At the HSE level, a (110)-oriented tetragonal Ni5Pt3 surface (P4/mmm) (film thickness 5.6 Å) shows a density of states N(E) averaged over approximately EF ± 0.2 eV of 0.363 states/eV per atom, a spin polarization P close to the Fermi level of -36.05 % and a largest local magnetic moment (spin contribution) of 1.359 μB.

According to HSE, a (001)-oriented orthorhombic Ag2K2GeSe4 surface (Fddd) (film thickness 10.7 Å) has an electron affinity (EA) of 2.8 eV.

According to r2SCAN+SOC, a neutral palladium-on-arsenic antisite defect (4-fold site) in tetragonal ordered SrPd2P0.5As1.5 (P-4m2) (40-atom cell, chemical potentials of the pure elements) (remark: doubtful: it includes the strain energy of another functional's geometry) has a defect formation enthalpy ΔHf of 1.0 eV.

At the HSE level, a (10-10) film of Pd6InBi2 (about 13 Å thick (on the ordered crystal's own axes), with Zn for the outermost Pd) shows a vacuum work function of 4.1 eV.

At the rev-vdW-DF2 level, antimony incorporated on the tin sublattice in antiperovskite SnCa3O (Pm-3m) (1 in every 8 substituted) (remark: doubtful) shows a net spin magnetic moment per cell of 0.001 μB and a largest local magnetic moment (spin contribution) of 0.000 μB.

According to SOGGA, orthorhombic Zn3RuLa4 (Fmmm) has a density of states N(E) averaged over approximately EF ± 0.4 eV of 0.808 states/eV per atom.

At the HISS level, germanium incorporated on the arsenic sublattice in rocksalt InAs (Fm-3m) (1 in every 16 substituted) shows a density of states N(E) averaged over approximately EF ± 0.4 eV of 0.431 states/eV per atom.

At the vdW-DF2 level, monoclinic ordered Cd0.5Zn0.5Se0.75Te0.25 (Pm) shows a calculated widest DOS gap near the Fermi level EF of 0.466 eV and a calculated energy gap between occupied and unoccupied states of 0.466 eV.

At the HSE12 level, a film with its surfaces parallel to the (100) planes of SnMgN2 (t_film ≈ 9 Å, surface ∥ parent {10-10}_hex) shows an electron affinity (EA) of 4.0 eV.

According to PBEsol+D3(BJ), neutral copper at an interstitial site in rhombohedral InK3Cl6 (R-3) (30-atom supercell) has a net spin magnetic moment per cell of 1 μB and a largest local magnetic moment (spin contribution) of 0.192 μB.

According to r2SCAN+rVV10, a (100)-oriented monoclinic ordered In0.5GaAl0.5O3 surface (C2/c) (film thickness 9.3 Å) has an ionisation energy of 7.5 eV.

At the LDA level, Cr substituting for Ge in PdNiGe (P4/nmm) (1 in 8) (remark: doubtful: it includes the strain energy of another functional's geometry) shows a substitutional energy of 3.1 eV.